r2SCAN+rVV10 run on Sr₂MnTe₂F₂ (P4̄m2), Bi substitutional on Mn (BiMn), 1 in 4 (remark: doubtful: it includes the strain energy of another functional's geometry) finished: ΔE_sub = 2.66 eV
PBEsol+D3 run on ordered NaSe₀.₅S₀.₅ (P6₃mc) finished: formation energy from the elements = -0.89 eV atom⁻¹
DFT-HSE06 run on Ba2SrCa (P4mm), (110) surface, 13.5 Å film finished: N(E) within ~0.2 eV of E_F = 1.130 states/eV per atom
DFT-HSE06 run on In₆Ga₂As₇Sb (Cm), neutral antisite Sb on the In sublattice (SbIn) (site 3 of 6), 48-atom cell (remark: doubtful) finished: total spin moment per cell = 0.500 μB, maximum spin magnetic moment on a single atom = 0.048 μB
r2SCAN+D3(BJ) run on HfTaSe (P4/nmm), neutral Hf vacancy, 24-atom cell finished: average outward displacement of the defect's nearest neighbors = -0.099 Å, maximum host-atom displacement = 0.136 Å
PET-MAD-S 1.6 (machine-learned potential) run on Ru3IrCu2Al6 (P4mm), neutral Al vacancy (site 5 of 6), 48-atom cell, from the pure elements finished: defect formation energy = 1.19 eV
AM05 run on ScHfPtPd (F4̄3m), neutral antisite Sc on the Hf sublattice (ScHf), 32-atom cell, from the pure elements (remark: doubtful: it includes the strain energy of another functional's geometry) finished: defect formation energy = -0.59 eV
DFT-r2SCAN run on Mg₂AlIn₃Te₈ (C2) finished: volume per atom = 35.3 A^3/atom
DFT-PBEsol run on Na2Li2CaBi2 (R-3m), (11-20) surface, 7.4 Å film finished: VBM depth below vacuum = 3.84 eV
TASK run on ordered ScP₀.₅As₀.₅ (P6₃/mmc) finished: N(E) within ~0.2 eV of E_F = 0.092 states/eV per atom
PET-MAD-S 1.6 (machine-learned potential) run on SiGe (P-4m2), Bi substituting for Ge (next to 4 Si), 1 in 32 finished: ΔE_sub = 1.45 eV
DFT-r2SCAN run on Mg2YAg (Imm2) finished: volume per atom = 22.2 A^3/atom
DFT-r2SCAN run on Y₃Ag₂In(110) slab (P4/mmm), 7.6 Å film finished: work function = 3.47 eV
HISS run on LiSnBr₃(112̄0) slab (R3c), 14.4 Å film finished: calculated electronic band gap = 3.71 eV
r2SCAN+D3(BJ) run on Sn₄PtS₉Se (Cm) finished: cell parameter a = 22.20 Å, lattice parameter b = 3.658 Å, lattice constant c = 8.659 Å, mass density = 5.076 g/cm3, avg. NN distance r_NN = 2.508 Å, interaxial angle β in the conventional cell = 105.1 degrees
DFT-HSE06 run on ordered WSe₀.₅Te₁.₅ (P6̄m2) finished: calculated widest gap in the density of states around E_F = 0.491 eV, calculated E_gap (HOMO-LUMO) = 0.491 eV